| compound | system | functional | remark | result |
|---|---|---|---|---|
| an O vacancy near the interface of HfO2 on GaN(0001) | 0.8 Å into the amorphous HfO2 from interface 1, the Ga face, (0001), of GaN against HfO2, total charge +2, reaction: H in the O vacancy + H on a nearby anion → the vacancy + H2 | r²SCAN + transition-state theory with a kT/h prefactor | one path at one site in one model; may include a change elsewhere in the stack; the reactants have a lower arrangement; not checked against measurements | log10 of the zero-point-corrected forward rate per second (at 125 °C) -1.0; log10 of the zero-point-corrected forward rate per second (at 400 °C) 4.9 |
| near-interface Al-O bond (regular, non-defective) in the Al2O3/GaN(0001) stack | 1.1 Å into the amorphous Al2O3 from interface 2, the N face, (000-1), of GaN against Al2O3, total charge 0, reaction: among the atoms of Al-O + HF, a step that breaks Al-O and O-H and forms Al-O and O-H | RPBE + transition-state theory with a kT/h prefactor | one path at one site in one model; a more direct path may be much lower; more than one step, with one saddle converged; not checked against measurements | log10 of the zero-point-corrected forward rate per second (at 125 °C) -12.5; log10 of the zero-point-corrected forward rate per second (at 400 °C) -1.9; log10 of the zero-point-corrected reverse rate per second (at 125 °C) -8.0; log10 of the zero-point-corrected reverse rate per second (at 400 °C) 0.8 |